Calculated properties

Na2ScTiO4 [P2/m], +2.4% biaxial strain in the (001) plane, other dimensions held by MACE-MPA-0 (machine-learned potential) → strain energy per atom 10.77 meV per atom, ⟨σ∥⟩ (tension positive) 5.910 GPa
Ga2AlAs3 [I-4m2], +2.4% biaxial strain in the (001) plane, other dimensions held by GFN1-xTB (tight binding) → strain energy per atom 9.921 meV per atom, ⟨σ∥⟩ (tension positive) 2.717 GPa
hexagonal MoS₂ [P-6m2], -1.5% equibiaxial strain in (0001) by PET-OMat-S+D3(BJ) (machine-learned potential) → strain energy per atom 6.609 meV per atom, ⟨σ∥⟩ (tension positive) -3.951 GPa
orthorhombic Ca₂Ga₂O₅ [Ima2], +2% equibiaxial strain in (001) by PET-OMat-S (machine-learned potential) → strain energy per atom 7.505 meV per atom, ⟨σ∥⟩ (tension positive) 4.682 GPa
low-temperature monoclinic BaBiO3 [P21/c], +1% biaxial strain in the (001) plane by DFT-r2SCAN → strain energy per atom 2.092 meV per atom, ⟨σ∥⟩ (tension positive) 2.297 GPa
AuBe5-type UNi₅, under biaxial strain of +3% in the (001) plane, other dimensions fixed by MACE-MPA-0 (machine-learned potential) → strain energy per atom 24.36 meV per atom, ⟨σ∥⟩ (tension positive) 9.413 GPa
gamma-InSe [R3m], uniaxial ε_[1-100] = +2%, ε⊥ = 0 by rev-vdW-DF2 → strain energy per atom 2.168 meV per atom, longitudinal stress in uniaxial tension (+) or compression (−) 1.175 GPa
tetragonal Co₂Pt₃Ni₂ [I4mm], -1.2% uniaxial strain parallel to [110] by EAM (force field) → strain energy per atom 0.613 meV per atom, longitudinal stress in uniaxial tension (+) or compression (−) -1.301 GPa
AuCuBr6 [R-3], -1% biaxial strain in the (0001) plane by PET-OMat-S (machine-learned potential) → strain energy per atom 0.251 meV per atom, ⟨σ∥⟩ (tension positive) -0.148 GPa
monoclinic AgZnBi [C2/m], +2.4% equibiaxial strain in (010) by PET-OMat-S (machine-learned potential) → strain energy per atom 4.399 meV per atom, ⟨σ∥⟩ (tension positive) 1.202 GPa
cubic perovskite SrSiO₃, -0.5% equibiaxial strain in (001) by DFT-r2SCAN → strain energy per atom 0.654 meV per atom, ⟨σ∥⟩ (tension positive) -1.865 GPa
cubic Mn₄FeRu₃Ni₄Ga₄ [P-43m], +0.75% uniaxial strain parallel to [111] by CHGNet 0.3.0 (machine-learned potential) → strain energy per atom -0.114 meV per atom, longitudinal stress in uniaxial tension (+) or compression (−) 0.599 GPa
monoclinic BaSnCuSe₃ [P2₁/m], under biaxial strain of +2% in the (010) plane, other dimensions fixed by MACE-MPA-0 (machine-learned potential) → strain energy per atom 4.183 meV per atom, ⟨σ∥⟩ (tension positive) 1.086 GPa
orthorhombic ordered Cs₀.₅Na₀.₅BiTi₂O₆ [Amm2], -0.5% equibiaxial strain in (001) by MACE-MPA-0 (machine-learned potential) → strain energy per atom 0.410 meV per atom, ⟨σ∥⟩ (tension positive) -0.897 GPa
Ba3Mn2FeO9 [P3m1], +0.75% biaxial strain in the (0001) plane by MACE-MPA-0 (machine-learned potential) (remark: doubtful) → strain energy per atom 1.146 meV per atom, ⟨σ∥⟩ (tension positive) 1.851 GPa
monoclinic HgTcF₆ [C2/m], shear strain of +2.25% between the [001] and [010] directions by r2SCAN+D3(BJ) → strain energy per atom -0.120 meV per atom, tangential stress -0.041 GPa
monoclinic Al₈C₂S₇O [Cm], +1.5% equibiaxial strain in (010) by MS-PBEl → strain energy per atom 2.895 meV per atom, ⟨σ∥⟩ (tension positive) 1.674 GPa
orthorhombic Fe₃CoPt₂Ni₂ [Pmmm], uniaxial ε_[100] = +1.5%, ε⊥ = 0 by EAM (force field) → strain energy per atom 1.766 meV per atom, longitudinal stress in uniaxial tension (+) or compression (−) 3.172 GPa
Nb, +1.6% equibiaxial strain in (110) by GFN1-xTB (tight binding) → strain energy per atom 4.572 meV per atom, ⟨σ∥⟩ (tension positive) 1.964 GPa
tetragonal Mn₂FeAl₃ [P4/mmm], under biaxial strain of +2% in the (001) plane, other dimensions fixed by PET-OMat-S (machine-learned potential) → strain energy per atom 9.703 meV per atom, ⟨σ∥⟩ (tension positive) 5.768 GPa
trigonal ordered In₀.₂₅Al₀.₇₅Sb₀.₇₅As₀.₂₅ [P3m1], +2% equibiaxial strain in (11-20) by DFT-r2SCAN → strain energy per atom 8.139 meV per atom, ⟨σ∥⟩ (tension positive) 2.172 GPa
tetragonal MgLa₂NiIn [P4/mmm], shear strain of +3% between the [110] and [001] directions by PET-OMat-S (machine-learned potential) → strain energy per atom 1.369 meV per atom, tangential stress 0.507 GPa
Zr3TiSe8 [Cmmm], -1.5% uniaxial strain along [010] by DFT-PBEsol → strain energy per atom 2.441 meV per atom, longitudinal stress in uniaxial tension (+) or compression (−) -2.012 GPa
R-phase NiTi [P-3], -1% uniaxial strain parallel to [0001] by EAM (force field) (remark: doubtful) → strain energy per atom 1.027 meV per atom, longitudinal stress in uniaxial tension (+) or compression (−) -2.357 GPa